First-principles data

Fm-3m Rh2P(111) on P63/mmc CaIn2P2(0001) by r2SCAN+rVV10 -> shortest interatomic distance across the interface 2.60 Å, interface dipole Δ 0.69 eV
Sm(0001) [P6_3/mmc]/CaS(100) [Fm-3m] stack by r2SCAN+rVV10 -> shortest interatomic distance across the interface 2.86 Å, interface dipole Δ 1.15 eV
Ta3B2(111) [P4/mbm]/CsCl(110) [Pm-3m] stack by r2SCAN+rVV10 -> shortest interatomic distance across the interface 2.60 Å, interface dipole Δ 3.83 eV
CoSi(111) [P2_13]/ZnO(10-10) [P6_3mc] stack by r2SCAN+rVV10 -> shortest interatomic distance across the interface 1.66 Å, interface dipole Δ 0.31 eV